Q: What does DFT-HSE06 give for the (100) surface of Y2Pt2Sn [P4/mbm] (3.8 Å film) (remark: doubtful)?
A: The DOS near E_F (about ±0.2 eV) is 0.368 states/eV per atom.

Q: What does DFT-PBEsol give for the (110) surface of tetragonal CoPtCu [I4mm, no. 107] (film thickness 11.3 Å)?
A: The DOS near E_F (about ±0.2 eV) is 0.987 states/eV per atom, the spin polarization near the Fermi level is -63.25 % and the highest spin moment of any atom is 1.951 μB.

Q: What does DFT-r2SCAN give for the (11-20) surface of rhombohedral SrIrCuZn [R3m, no. 160] (film thickness 10.7 Å)?
A: The DOS near E_F (about ±0.2 eV) is 0.420 states/eV per atom.

Q: What does DFT-HSE06 give for the (10-10) surface of rhombohedral Po (film thickness 8.2 Å)?
A: The DOS near E_F (about ±0.2 eV) is 0.250 states/eV per atom.

Q: What does DFT-HSE06 give for the (010) surface of orthorhombic MnIr5 [Cmmm, no. 65] (film thickness 17.0 Å)?
A: The DOS near E_F (about ±0.2 eV) is 0.673 states/eV per atom, the spin polarization near the Fermi level is 26.59 % and the highest spin moment of any atom is 3.848 μB.

Task: estimate the vdW-DF result for the (110) surface of ScAuAgGa [F-43m] (4.6 Å film).
Answer: DOS near E_F (about ±0.2 eV) 0.517 states/eV per atom

Task: estimate the MS-B86bl result for hexagonal ScTiNi [P-62m, no. 189].
Answer: DOS near E_F (about ±0.2 eV) 0.679 states/eV per atom

Task: estimate the DFT-PBEsol result for tetragonal TiNiCu2 [P4/nmm, no. 129].
Answer: DOS near E_F (about ±0.2 eV) 0.483 states/eV per atom

Task: estimate the r²SCAN+SOC result for the (001) surface of orthorhombic Ag2In [Cmcm, no. 63] (film thickness 9.6 Å).
Answer: DOS near E_F (about ±0.2 eV) 0.340 states/eV per atom

Q: What does DFT-PBEsol give for the (110) surface of tetragonal RhPt2Zn3 [P4/mmm, no. 123] (film thickness 10.7 Å) (remark: doubtful)?
A: The DOS near E_F (about ±0.2 eV) is 0.404 states/eV per atom.

Q: What does DFT-HSE06 give for a thin film exposing the (100) face of Co2Pd2Ni5 (ca. 10 Å thick, in the ordered crystal's own setting, outermost Co sites occupied by Mn)?
A: The DOS near E_F (about ±0.2 eV) is 0.223 states/eV per atom, the spin polarization near the Fermi level is -5.20 % and the highest spin moment of any atom is 4.357 μB.

Q: What does DFT-r2SCAN give for the (100) surface of tetragonal InAl8 [I4/mmm, no. 139] (film thickness 8.8 Å)?
A: The DOS near E_F (about ±0.2 eV) is 0.354 states/eV per atom.